DFT results

Within GGA-PBE, Cd2Sc2InGaO8 (C2/m) (-1% biaxial strain in the (010) plane) (remark: doubtful) is found to have a hole effective mass mh* harmonically averaged over directions of 1.510 m0. Within GGA-PBE, Sn3SiO8 (P2) (+3% uniaxial strain along [100]) (remark: doubtful) is found to have a hole effective mass mh* harmonically averaged over directions of 2.162 m0. Within r²SCAN, half-Heusler ScPdSb (F4̄3m, cubic) is found to have a hole effective mass mh* harmonically averaged over directions of 0.267 m0. Within r²SCAN, Al3 As2 Sb1 (P3m1, trigonal) is found to have a hole effective mass mh* harmonically averaged over directions of 0.257 m0, a GH of 39.71 GPa, a Young's modulus (Voigt–Reuss–Hill average) of 99.50 GPa, an elastic stiffness constant C11 of 126.1 GPa and an elastic stiffness constant C12 of 39.77 GPa. Ba1 Ca1 Hf1 O6 Zr1 (Pm, monoclinic) was studied in r²SCAN (remark: doubtful), where its hole effective mass mh* harmonically averaged over directions equals 2.118 m0. InGaO₃ II was studied in RPBE, where its hole effective mass mh* harmonically averaged over directions equals 1.573 m0. Within GGA-PBEsol, Sc2Ga2SiO8 (C2/m) (remark: doubtful) is found to have a hole effective mass mh* harmonically averaged over directions of 4.427 m0. Within GGA-PBEsol, smithsonite (zinc carbonate) is found to have a hole effective mass mh* harmonically averaged over directions of 1.721 m0. Within GGA-PBEsol, Ag1 F4 Li1 (P2₁/c, monoclinic) (remark: doubtful) is found to have a hole effective mass mh* harmonically averaged over directions of 4.368 m0. SrTaSbO6 (F-43m) was studied in GGA-PBEsol (remark: doubtful), where its hole effective mass mh* harmonically averaged over directions equals 1.426 m0. Within PBE+D3(BJ), Al2 Ga1 In1 Se6 (Pm, monoclinic) is found to have a hole effective mass mh* harmonically averaged over directions of 0.748 m0. In1 O6 Sc2 Y1 (R3, rhombohedral) ((0001) biaxial strain, ε = +1%) was studied in r²SCAN (remark: doubtful), where its hole effective mass mh* harmonically averaged over directions equals 1.423 m0.